First-principles data

- Ba$_4$IrS$_6$ in R$\bar{3}$c, rhombohedral: DFT (PBEsol) energy of formation -1.6 eV/atom
- Al$_2$OY$_4$ in I4/mmm, tetragonal: MACE-MPA-0 (machine-learned potential) energy of formation -1.1 eV/atom
- Al$_2$AsGa$_2$PSb$_2$ in Pmm2, orthorhombic: r2SCAN meta-GGA energy of formation -0.4 eV/atom
- monazite-type calcium sulphate in P2$_1$/c, monoclinic: DFT (PBEsol) energy of formation -2.3 eV/atom; vs lab value: CaSO4 (orthorhombic, Cmcm): formation enthalpy -1434.1 kJ/mol (298 K)
- ilmenite-type CuVO3 in R-3: DFT (PBEsol) energy of formation -1.8 eV/atom
- La$_5$O$_{12}$Si$_2$ in C2/m, monoclinic: HSE06 hybrid DFT energy of formation -3.1 eV/atom
- K$_2$Se$_4$TlV in I$\bar{4}$2m, tetragonal: r2SCAN meta-GGA energy of formation -1.0 eV/atom
- IrSr$_2$Zn in R3m, rhombohedral: r²SCAN+SOC (remark: doubtful: it includes the strain energy of another functional's geometry) energy of formation -0.3 eV/atom